{"compound": "orthorhombic Zr₄Co₃Ru", "space_group": "Pmmm, orthorhombic", "system": "recoil-free γ-ray resonance absorption by ruthenium-99", "method": "r2SCAN", "ruthenium isomer shift referenced to metallic ruthenium [mm/s]": 0.11, "electric quadrupole interaction parameter eQV_zz for ruthenium [mm/s]": -0.12, "main component Vzz of the EFG tensor at Ru [×10²¹ V/m²]": -1.50, "EFG asymmetry parameter η at the Ru site": 0.43}
{"compound": "hexagonal Sr₃Al₄Ge₂", "space_group": "P-62m, hexagonal", "method": "r2SCAN", "K0 [GPa]": 50}
{"compound": "tetragonal WPt₆Cu", "space_group": "P4/mmm, tetragonal", "method": "r2SCAN", "N(EF) [per eV per atom]": 0.58}
{"compound": "orthorhombic FrK₃S₂", "space_group": "Pmc2₁, orthorhombic", "method": "r²SCAN+rVV10 shifted to the HSE06 gap", "refractive index for 589 nm light polarised parallel to the a-axis": 1.96, "real part of the refractive index for E ∥ b at 589 nm": 1.98, "c-axis refractive index at 589 nm": 1.98}
{"compound": "rhombohedral Bi₅Al₃Cl₁₂", "space_group": "R-3c, rhombohedral", "method": "r²SCAN+rVV10", "calculated band-gap energy [eV]": 2.04}
{"compound": "orthorhombic Ta₂NbRu₃", "space_group": "Pmma, orthorhombic", "method": "r2SCAN", "absolute value of the nuclear quadrupole coupling constant of niobium [MHz]": 16.5, "maximum niobium nuclear quadrupole resonance (NQR) frequency [MHz]": 2.69}
{"compound": "rhombohedral KTl₂SbBr₆", "space_group": "R3, rhombohedral", "method": "HSE06", "calculated band-gap energy [eV]": 3.50}
{"compound": "trigonal Sr₃RhRu₂O₉", "space_group": "P-3m1, trigonal", "method": "r2SCAN", "main component Vzz of the EFG tensor at Rh [×10²¹ V/m²]": 0.38, "EFG asymmetry parameter η at the Rh site": 0.00, "main component Vzz of the EFG tensor at Ru [×10²¹ V/m²]": -0.22, "EFG asymmetry parameter η at the Ru site": 0.00, "absolute value of the nuclear quadrupole coupling constant of ruthenium [MHz]": 2.48, "maximum ruthenium nuclear quadrupole resonance (NQR) frequency [MHz]": 0.744}